DFT results

r²SCAN on HSE06 geometries run on theta-Al2O3, (Mg_{Al}–Mg_{Al}) defect complex, charge +1, spin 3/2, on the Al site with 4 O at a mean 1.77 Å and the Al site with 6 O at a mean 1.93 Å, about C1 symmetry, nucleus: O with 3 Al at 1.78 to 1.96 Å, 4.84 Å from the atom with the most spin (remark: in a test radical the isotropic part was over 25% off the all-electron value) finished: isotropic ¹⁷O hyperfine coupling a = -16.3 MHz, axial ¹⁷O hyperfine coupling b (A∥ = a + 2b) = -13.2 MHz
PBEsol on HSE06 geometries run on monoclinic HfO2, Bi_{Hf} center, charge 0, spin 1/2, about C1 symmetry, nucleus: O with 3 Hf at 2.15 to 2.23 Å and 1 Bi at 2.29 Å, 2.29 Å from the atom with the most spin (remark: this charge is never the stable one) finished: isotropic ¹⁷O hyperfine coupling a = -17.4 MHz, axial ¹⁷O hyperfine coupling b (A∥ = a + 2b) = -12.9 MHz, quadrupole coupling eQVzz/h of ¹⁷O = -1.65 MHz, net spin on the atom (in its Voronoi cell) = 0.085 electrons
HSE run on tetragonal GeO2, Os_{Ge} center, charge 0, spin 1, about D2h symmetry, nucleus: O with 2 Ge at 1.86 to 1.89 Å and 1 Os at 1.97 Å, 1.97 Å from the atom with the most spin, mean of 4 alike finished: isotropic ¹⁷O hyperfine coupling a = -3.04 MHz, axial ¹⁷O hyperfine coupling b (A∥ = a + 2b) = -6.78 MHz, quadrupole coupling eQVzz/h of ¹⁷O = 6.67 MHz, field-gradient asymmetry η = 0.30, net spin on the atom (in its Voronoi cell) = 0.079 electrons, net s spin on the atom (in its PAW sphere) = 0.001 electrons
HSE run on HfZrO4 (Pc), W on Hf's site, polar orthorhombic phase, Hf and Zr in alternate (001) planes, charge +1, spin 1/2, about C1 symmetry, nucleus: O with 1 W at 2.03 Å, 1 Hf at 2.09 Å and 1 Zr at 2.20 Å, 2.03 Å from the atom with the most spin finished: isotropic ¹⁷O hyperfine coupling a = 1.42 MHz, axial ¹⁷O hyperfine coupling b (A∥ = a + 2b) = -3.76 MHz, quadrupole coupling eQVzz/h of ¹⁷O = 3.08 MHz, field-gradient asymmetry η = 0.86, net spin on the atom (in its Voronoi cell) = 0.025 electrons, net p spin on the atom (in its PAW sphere) = 0.003 electrons
PBEsol on HSE06 geometries run on A-type La2O3, (O_{i}–Si_{La}) defect complex, charge +2, spin 1/2, about Cs symmetry, nucleus: O with 1 O at 1.32 Å and 2 La at 2.59 Å, part of the defect and with the most spin finished: isotropic ¹⁷O hyperfine coupling a = -21.2 MHz, axial ¹⁷O hyperfine coupling b (A∥ = a + 2b) = -81.5 MHz, quadrupole coupling eQVzz/h of ¹⁷O = 14.6 MHz, net spin on the atom (in its Voronoi cell) = 0.473 electrons
DD-PBE0 on HSE06 geometries run on quartz (SiO2) (P3_221, trigonal), (Li_{i}–N_{O}) defect complex, charge -1, spin 1/2, about C1 symmetry, nucleus: O with 2 Si at 1.61 to 1.63 Å, 3.29 Å from the atom with the most spin (remark: this charge is never the stable one) finished: isotropic ¹⁷O hyperfine coupling a = -14.9 MHz, axial ¹⁷O hyperfine coupling b (A∥ = a + 2b) = -2.27 MHz, quadrupole coupling eQVzz/h of ¹⁷O = -5.71 MHz, net spin on the atom (in its Voronoi cell) = 0.028 electrons
r²SCAN on HSE06 geometries run on O1 Zn1, (Li_{Zn}–Ag_{Zn}) defect complex, charge -1, spin 1/2, about Cs symmetry, nucleus: O with 2 Zn at 1.92 Å, 1 Ag at 2.02 Å and 1 Li at 2.09 Å, 2.02 Å from the atom with the most spin (remark: in a test radical the isotropic part was over 25% off the all-electron value) finished: isotropic ¹⁷O hyperfine coupling a = -34.1 MHz, axial ¹⁷O hyperfine coupling b (A∥ = a + 2b) = -37.0 MHz
HSE run on β-Ga2O3 (C2/m), Be on Ga's site next to S on O's site, charge 0, spin 1/2, on the Ga site with 4 O at a mean 1.84 Å and the O site with 3 Ga at a mean 1.91 Å, about Cs symmetry, nucleus: O with 3 Ga at 1.84 to 1.93 Å, 3.07 Å from the atom with the most spin, mean of 2 alike (remark: this charge is never the stable one) finished: isotropic ¹⁷O hyperfine coupling a = -6.31 MHz, axial ¹⁷O hyperfine coupling b (A∥ = a + 2b) = -3.08 MHz, quadrupole coupling eQVzz/h of ¹⁷O = 6.74 MHz, field-gradient asymmetry η = 0.06, net spin on the atom (in its Voronoi cell) = 0.018 electrons, net s spin on the atom (in its PAW sphere) = 0.001 electrons
DD-PBE0 on HSE06 geometries run on monoclinic ZrO2 (P21/c), Y on Zr's site next to Y on Zr's site, charge -1, spin 1/2, about C1 symmetry, nucleus: O with 2 Zr at 2.00 to 2.10 Å and 1 Y at 2.18 Å, 2.86 Å from the atom with the most spin (remark: this charge is never the stable one) finished: isotropic ¹⁷O hyperfine coupling a = -3.75 MHz, axial ¹⁷O hyperfine coupling b (A∥ = a + 2b) = -4.15 MHz, quadrupole coupling eQVzz/h of ¹⁷O = 1.24 MHz, net spin on the atom (in its Voronoi cell) = 0.023 electrons
r²SCAN on HSE06 geometries run on Mg1 O1, (Ti_{Mg}–Li_{Mg}) defect complex, charge 0, spin 1/2, about Cs symmetry, nucleus: O with 1 Ti at 2.07 Å and 5 Mg at 2.12 to 2.20 Å, 2.07 Å from the atom with the most spin (remark: in a test radical the isotropic part was over 25% off the all-electron value) finished: isotropic ¹⁷O hyperfine coupling a = 2.03 MHz, axial ¹⁷O hyperfine coupling b (A∥ = a + 2b) = -0.09 MHz
r²SCAN on HSE06 geometries run on cubic Y2O3 (Ia-3, cubic), (H_{i}–V_{Y}) defect complex, charge -1, spin 1/2, on the Y site with 6 O at a mean 2.28 Å, about C1 symmetry, nucleus: O with 4 Y at 2.28 to 2.35 Å, 2.81 Å from the atom with the most spin (remark: this charge is never the stable one; in a test radical the isotropic part was over 25% off the all-electron value) finished: isotropic ¹⁷O hyperfine coupling a = -18.1 MHz, axial ¹⁷O hyperfine coupling b (A∥ = a + 2b) = -14.9 MHz
DD-PBE0 on HSE06 geometries run on hafnon (HfSiO4), (V_{O}–F_{O}) defect complex, charge 0, spin 1/2, about Cs symmetry, nucleus: O with 1 Si at 1.69 Å and 2 Hf at 2.11 to 2.25 Å, 1.69 Å from the atom with the most spin, mean of 2 alike (remark: this charge is never the stable one) finished: isotropic ¹⁷O hyperfine coupling a = -3.13 MHz, axial ¹⁷O hyperfine coupling b (A∥ = a + 2b) = -3.55 MHz, quadrupole coupling eQVzz/h of ¹⁷O = -3.33 MHz, net spin on the atom (in its Voronoi cell) = 0.024 electrons
PBEsol on HSE06 geometries run on rutile SnO2 (P4_2/mnm, tetragonal), Ru_{Sn} center, charge +1, spin 3/2, about D2h symmetry, nucleus: O with 1 Ru at 1.98 Å and 2 Sn at 2.11 Å, 1.98 Å from the atom with the most spin, mean of 2 alike finished: isotropic ¹⁷O hyperfine coupling a = -0.63 MHz, axial ¹⁷O hyperfine coupling b (A∥ = a + 2b) = -4.34 MHz, quadrupole coupling eQVzz/h of ¹⁷O = 6.05 MHz, net spin on the atom (in its Voronoi cell) = 0.114 electrons
r²SCAN on HSE06 geometries run on zircon-type ZrSiO4, (H_{i}–P_{Si}) defect complex, charge -1, spin 1/2, about C1 symmetry, nucleus: O with 1 Si at 1.61 Å and 2 Zr at 2.19 to 2.23 Å, 2.23 Å from the atom with the most spin (remark: this charge is never the stable one; in a test radical the isotropic part was over 25% off the all-electron value) finished: isotropic ¹⁷O hyperfine coupling a = 2.28 MHz, axial ¹⁷O hyperfine coupling b (A∥ = a + 2b) = -0.85 MHz
DD-PBE0 on HSE06 geometries run on rutile (TiO2), Tc_{Ti} center, charge +2, spin 1/2, about C2 symmetry, nucleus: O with 3 Ti at 1.93 to 1.97 Å, 5.45 Å from the atom with the most spin, mean of 4 alike finished: isotropic ¹⁷O hyperfine coupling a = -1.98 MHz, axial ¹⁷O hyperfine coupling b (A∥ = a + 2b) = -0.09 MHz, quadrupole coupling eQVzz/h of ¹⁷O = 1.46 MHz, net spin on the atom (in its Voronoi cell) = 0.001 electrons